First-principles data

bare monoclinic HfO2(001), N atom (bonded to N, and to Hf of the surface) of intact adsorbed N2, coverage 0.95 per nm² by r²SCAN on r²SCAN+rVV10 geometries (remark: the surface is metastable, as it has a lower form; less sure, as electrons probably drifted into a level that the hole pulls down) => Bader charge on N in the core-hole state, including the charge of the hole -0.69 e, adsorbate Bader electron gain in the core-hole state (overstates charge transfer) 0.54
hydroxylated wurtzite ZnO(0001) with a bridging OH density of 5.6 × 10¹⁴ cm⁻², N atom (bonded to 2 C and Si, and to Zn of the surface; one of 2 alike) of intact adsorbed SiMe2(NMe2)2, coverage 0.92 per nm² by r²SCAN on r²SCAN+rVV10 geometries (remark: the slab has an unscreened polarization field; a bond of the surface opens) => ground-state Bader charge of N -1.39 e, Bader charge on N in the core-hole state, including the charge of the hole -1.27 e, adsorbate Bader electron gain in the core-hole state (overstates charge transfer) 0.22, highest minus lowest initial-state N 1s core-level shift (CLS) among like atoms 0.06 eV
bare cubic TaN(100), distorted, N atom (bonded to 2 C and Si, and to Ta of the surface; one of 2 alike) of intact adsorbed SiH2(NEt2)2, coverage 0.65 per nm² by r²SCAN on r²SCAN+rVV10 geometries (remark: the thin slab distorts; the surface is metastable, as it has a lower form) => ground-state Bader charge of N -1.47 e
h-BN, complex formed by a B antisite on the N site and a B antisite on the N site (B_N–B_N), at the measured lattice, charge 0, atom: N with 3 B at 1.39 to 1.42 Å, 2.5 Å from the defect by r2SCAN meta-GGA => ground-state Bader charge of N -2.23 e, Δq_Bader(N) relative to the pristine bulk -0.01 e
4H-SiC, complex formed by Mg on the Si site and N on the C site (Mg_Si–N_C), 4H polytype, charge -1, on the Si site with 4 C at 1.88 to 1.89 Å and the C site with 4 Si at 1.88 to 1.90 Å, atom: N with 3 Si at 1.82 Å and 1 Mg at 2.09 Å, part of the defect by r2SCAN meta-GGA => ground-state Bader charge of N -2.32 e
Si(100)-(2×1), with one OH and one H on each dimer, and every OH on the same side of the row, N atom (in C6H19AlN3; bonded to 2 C and Al; accepting an H bond from O) of reacted Al(NMe2)3 (turned into C6H19AlN3 (with H from the slab, on O)), coverage 0.85 per nm² by r²SCAN on r²SCAN+rVV10 geometries (remark: the surface is metastable, as it has a lower form; other products may be lower) => ground-state Bader charge of N -1.48 e, Bader charge on N in the core-hole state, including the charge of the hole -1.30 e, adsorbate Bader electron gain in the core-hole state (overstates charge transfer) 0.13
hexagonal V₂AlC in P6₃/mmc, #194, N diffusing interstitially, at the highest saddle for diffusion in three dimensions, N next to 6 V, host C displaced off the lattice sites by r2SCAN meta-GGA => net Bader charge of nitrogen -1.69 e, volume of the N atom's Bader basin 9.4 Å³
beta-Si₃N₄, complex formed by Hf on the Si site and P on the Si site (Hf_Si–P_Si), charge -3 by r2SCAN meta-GGA => Bader charge of one N atom 1.8 Å from the defect center -2.03 e, Bader charge of one N atom 2.0 Å from the defect center -2.21 e, avg. Bader charge (2 N sites, 2.4 Å from defect center) -2.18 e, Bader charge of one Si atom 2.7 Å from the defect center 3.07 e, Bader charge of one N atom 2.7 Å from the defect center -2.17 e, Bader charge of one Si atom 2.8 Å from the defect center 3.06 e
bare anatase-phase TiO₂ (101) substrate, N atom (bonded to N, and to Ti of the surface) of intact adsorbed N2O, coverage 0.86 per nm² by r²SCAN on r²SCAN+rVV10 geometries (remark: less sure, as electrons probably drifted into a level that the hole pulls down) => Bader charge on N in the core-hole state, including the charge of the hole -0.25 e, adsorbate Bader electron gain in the core-hole state (overstates charge transfer) 0.23
bare Ir(111) surface, N atom (in C4H12N2Ti; bonded to 2 C and Ti, and to Ir of the surface) of the adsorbed product of the step Ti(NMe2)3* → Ti(NMe2)2* + NMe2* (earlier: Ti(NMe2)4 dissociates at its bond to NMe2), coverage 0.98 per nm² by r²SCAN on r²SCAN+rVV10 geometries (remark: the product may have lower forms) => ground-state Bader charge of N -1.17 e, Bader charge on N in the core-hole state, including the charge of the hole -1.17 e, adsorbate Bader electron gain in the core-hole state (overstates charge transfer) 0.76
pristine GaAs(110), N atom (bonded to 2 C and Zr, and to Ga of the surface) of intact adsorbed ZrCp(NMe2)3, coverage 0.74 per nm² by r²SCAN on r²SCAN+rVV10 geometries => ground-state Bader charge of N -1.28 e, Bader charge on N in the core-hole state, including the charge of the hole -1.21 e, adsorbate Bader electron gain in the core-hole state (overstates charge transfer) 0.27
amorphous Si₂N₂O terminated with 1.7 NH₂, 3.4 OH and 3.4 NH per nm², surface N atom (bonded to 3 H and Si; donating an H bond to Cl, donating an H bond to N; 0.5 Å below the adsorbate-free surface's top heavy atom) beside intact adsorbed BCl3, coverage 0.85 per nm² by r²SCAN on r²SCAN+rVV10 geometries (remark: one small patch, and a learned potential made the glass; the surface is metastable, as it has a lower form; a bond of the surface opens) => ground-state Bader charge of N -1.51 e, Bader charge on N in the core-hole state, including the charge of the hole -1.45 e
amorphous InGaZnO₄ surface with OH at an areal density of 6.9 nm⁻², N atom (in C6H18N3Ta; bonded to 2 C and Ta; N-C 1.46 Å, N-Ta 1.94 Å) of the adsorbed product of the step O-H* + O-Ta(NMe2)4* → (O)2Ta(NMe2)3* + HNMe2 (earlier: Ta(NMe2)5 binds at O-H and loses NMe2 as HNMe2), coverage 0.86 per nm² by r²SCAN on r²SCAN+rVV10 geometries (remark: one small patch, and a learned potential made the glass; the surface is metastable, as it has a lower form; the product may have lower forms) => ground-state Bader charge of N -1.25 e, Bader charge on N in the core-hole state, including the charge of the hole -1.16 e, adsorbate Bader electron gain in the core-hole state (overstates charge transfer) 0.19
added nitrogen atom in amorphous TiN, in one cell, at the most stable site, with nearby atoms Ti 1.89, Ti 1.96, Ti 1.98, Ti 1.98 Å away by r2SCAN meta-GGA (remark: a learned potential made the glass) => QTAIM charge on N -1.54 e, approx. partial volume V_N 3.1 Å³, largest displacement of any host atom (here N) 0.53 angstrom
hydroxylated m-ZrO₂(1̄11) slab with 4.5 bridge-bonded OH per nm² of surface, N atom (bonded to 2 C and Zr, and to Zr of the surface; one of 2 alike) of intact adsorbed Zr(NMe2)4, coverage 0.75 per nm² by r²SCAN on r²SCAN+rVV10 geometries (remark: a bond of the surface opens) => ground-state Bader charge of N -1.30 e, Bader charge on N in the core-hole state, including the charge of the hole -1.21 e, adsorbate Bader electron gain in the core-hole state (overstates charge transfer) 0.20, highest minus lowest initial-state N 1s core-level shift (CLS) among like atoms 0.05 eV
bare Mo(110) surface, N atom (bonded to 2 C and Hf) of intact adsorbed Hf(NEtMe)4, coverage 0.65 per nm² by r²SCAN on r²SCAN+rVV10 geometries (remark: the hole is probably overscreened in this small cell; a charge-transfer final state, so the main line may lie higher) => Bader charge on N in the core-hole state, including the charge of the hole -1.20 e, adsorbate Bader electron gain in the core-hole state (overstates charge transfer) 0.68
wurtzite AlN, complex formed by Sc on the Al site and Sc on the Al site (Sc_Al–Sc_Al), charge 0 by r2SCAN meta-GGA => Bader charge of one N atom 1.3 Å from the defect center -2.10 e, Bader charge of one N atom 2.1 Å from the defect center -2.26 e, avg. Bader charge (2 N sites, 2.6 Å from defect center) -2.25 e, avg. Bader charge (2 Al sites, 2.7 Å from defect center) 2.40 e, avg. Bader charge (2 N sites, 3.1 Å from defect center) -2.25 e, Bader charge of one N atom 3.5 Å from the defect center -2.26 e
α-GaN, complex formed by Be on the Ga site and P on the N site (Be_Ga–P_N), charge +1 by r2SCAN meta-GGA => avg. Bader charge (2 N sites, 4.2 Å from defect center) -1.59 e, Bader charge of one N atom 4.3 Å from the defect center -1.59 e, Bader charge of one N atom 5.2 Å from the defect center -1.59 e
hydroxylated β-Ga2O3(010), with 5.8 terminal OH and 5.8 bridging OH per nm², N atom (in C9H17N2Zr; bonded to 2 C and Zr) of the adsorbed product of the step O-H* + ZrCp(NMe2)3 → O-Zr(C5H5)(NMe2)2* + HNMe2, coverage 0.73 per nm² by r²SCAN on r²SCAN+rVV10 geometries (remark: the product may have lower forms) => ground-state Bader charge of N -1.26 e, Bader charge on N in the core-hole state, including the charge of the hole -1.20 e, adsorbate Bader electron gain in the core-hole state (overstates charge transfer) 0.17
amorphous Al₂O₃ surface with OH at an areal density of 7.2 nm⁻², N atom (bonded to 2 C and Zr, and to Al of the surface) of intact adsorbed Zr(NEtMe)4, coverage 0.45 per nm² by r²SCAN on r²SCAN+rVV10 geometries (remark: one small patch, and a learned potential made the glass; the surface is metastable, as it has a lower form; at best metastable, as a reacted form is lower; a bond of the surface opens) => ground-state Bader charge of N -1.41 e, Bader charge on N in the core-hole state, including the charge of the hole -1.27 e, adsorbate Bader electron gain in the core-hole state (overstates charge transfer) 0.13
Ru(0001), with a quarter layer of O in hcp hollows (2×2), N atom (bonded to 2 C and Hf; N-C 1.45 to 1.46 Å, N-Hf 2.06 Å) of intact adsorbed Hf(NEt2)4, coverage 0.57 per nm² by r²SCAN on r²SCAN+rVV10 geometries (remark: a charge-transfer final state, so the main line may lie higher) => Bader charge on N in the core-hole state, including the charge of the hole -1.20 e, adsorbate Bader electron gain in the core-hole state (overstates charge transfer) 0.57
bare Cu(111), N atom (in C2H6N; bonded to 2 C, and to 2 Cu of the surface) of the adsorbed product of the step Ta(NMe2)5 → Ta(NMe2)4* + NMe2*, coverage 1.14 per nm² by r²SCAN on r²SCAN+rVV10 geometries (remark: the product may have lower forms) => ground-state Bader charge of N -1.16 e
Au in Fm-3m, interstitial N at the coherent twin boundary on (111) by r²SCAN (VASP) => QTAIM charge of N at the energetically most favorable site in the fault -0.7 e, d_min(N–Au) at the minimum-energy site in the fault 2.075 angstrom, QTAIM charge of N at a site remote from the fault -0.7 e, distance from N to its nearest Au neighbor in the bulk-like region far from the fault 2.072 angstrom, V_rel (far from the fault) 13.8 Å³
pristine rutile SnO₂(110), N atom (in C9H17HfN2; bonded to 2 C and Hf; N-C 1.45 to 1.46 Å, N-Hf 2.04 Å) of reacted HfCp(NMe2)3 (split into C9H17HfN2 (on O) and C2H6N (on Sn)), coverage 0.78 per nm² by r²SCAN on r²SCAN+rVV10 geometries (remark: other products may be lower) => ground-state Bader charge of N -1.27 e, Bader charge on N in the core-hole state, including the charge of the hole -1.20 e, adsorbate Bader electron gain in the core-hole state (overstates charge transfer) 0.25
bare Co(0001) surface, N atom (bonded to 3 C; one of 2 alike) of intact adsorbed 1,3-dimethylimidazol-2-ylidene, coverage 1.19 per nm² by r²SCAN on r²SCAN+rVV10 geometries => ground-state Bader charge of N -1.33 e
bare Pd(111), N atom (in C2H6N; bonded to 2 C, and to 2 Pd of the surface) of the adsorbed product of the step Ti(NMe2)4 → Ti(NMe2)3* + NMe2*, coverage 0.95 per nm² by r²SCAN on r²SCAN+rVV10 geometries (remark: the product may have lower forms) => ground-state Bader charge of N -0.99 e, Bader charge on N in the core-hole state, including the charge of the hole -1.09 e, adsorbate Bader electron gain in the core-hole state (overstates charge transfer) 0.81